Calculations on a Zn atom (bonded to 5 O; 3.81 Å from the defect) at an O vacancy (charge 0; the missing O was bonded to 2 In, 1 Ga and 1 Zn; nearest metals Ga at 1.4 Å, In at 2.0 Å, Zn at 2.5 Å, In at 2.7 Å and Zn at 3.2 Å) in amorphous InGaZnO4 with HSE06 on r2SCAN geometries (remark: such values missed their lab check; a learned potential made the glass) yield a ⁶⁷Zn C_Q of 40.5 MHz.
With a mean-field microkinetic model on r2SCAN+rVV10//rev-vdW-DF2 (worse than guessing on published processes), we obtain for NiSi growth by thermal ALD from nickel acetylacetonate, Ni(acac)2, followed by SiH₄ and finally H₂ on a NiSi(111) surface terminated by both Ni and Si (doses: 10 Pa for 2 s then 100 Pa for 10 s then 100 Pa for 10 s, with 5 s purges, acac: acetylacetonate) (remark: this model missed its lab check; growth from the precursor alone may be false; the model has no sink for the precursor's carbon, so any that stays limits growth; saturation is unsure, as dense layers rebuild the surface; no growth of NiSi, with solid SiC favoured; that may be false, as this functional puts deposition too far uphill; not yet steady) a net growth per cycle of nickel at a deposition temperature of 400 °C of 0.00 atoms/nm² and a net growth per cycle of silicon at a deposition temperature of 400 °C of 0.00 atoms/nm².
With HSE06-D3(BJ)//r2SCAN+rVV10, we obtain for the reaction O-H* + HfCpCl3 → O-HfCl3* + CpH (HfCpCl3 = trichloro(cyclopentadienyl)hafnium) on β-Si3N4(0001) with 6.0 OH and 6.0 NH per nm² (1.50 nm² cell) (remark: r2SCAN+rVV10 missed its lab check on barriers; the slab has a lower form) a transition-state level, with the zero of energy at the separated reactants of 0.51 eV.
Calculations on the third saddle point on the path by which the HF₂⁻ anion cleaves the Si–N bond of the silicon nitride model compound Si(NHSiH₃)₂F-NHSiH₃ in water (3 further explicit waters, etchant at 1 mol/L, associative path; at this point: Si-N breaks) with B3LYP-D4/C-PCM yield an internuclear distance of the scissile Si–N bond to the leaving group of 2.681 Å and a magnitude of the imaginary vibrational frequency of 61 cm-1.
Calculations on the elementary step SiH₂N(C(CH₃)(NCH₃))(CH₃)* → SiHN(C(CH₃)(NCH₃))(CH₃)* + H* on the (111) surface of iridium with harmonic transition-state theory on rev-vdW-DF2 (remark: this method missed its lab check on barriers; the saddle is mainly another motion than the bond's breaking) yield a log10 of the forward rate coefficient in s⁻¹ at 200 °C of 12.8, a log10 of the forward rate coefficient in s⁻¹ at 300 °C of 12.8, a log10 of the forward rate coefficient in s⁻¹ at 400 °C of 12.8 and a log10 of the reverse rate constant in s⁻¹ at 300 °C, per site at unit coverages of 4.7.
Calculations on PH adspecies on the Si termination of NiSi₂(111) with rev-vdW-DF2 yield a minimum adsorbate–surface P–Si distance of 2.37 Å, a minimum adsorbate–surface P–Ni distance of 2.38 Å and a length of the P–H bond in the adsorbed state of 1.44 Å.
With DFT-r2SCAN, we obtain for carbon on the silicon site complexed with interstitial hydrogen in 4H-silicon carbide (energetically preferred configuration in each charge state) (remark: its two charges lie on unlike sites or axes; not checked against measurements) a (+/0) thermodynamic transition level above the valence band edge of 1.07 eV, a dε(+1/0)/dP, referenced to the VBM of 5 meV/GPa and a ∂(E_CBM − ε(+1/0))/∂P of -2 meV/GPa.
With HSE06+rVV10 on r2SCAN+rVV10 geometries, we obtain for Sc single atom + V_S(top) in free-standing GaS monolayer (adsorbed from above, 63-atom sheet supercell) an energy of the highest occupied state referenced to the atom-side vacuum level of -5.07 eV and a lowest unoccupied level relative to vacuum on the atom side of -3.66 eV.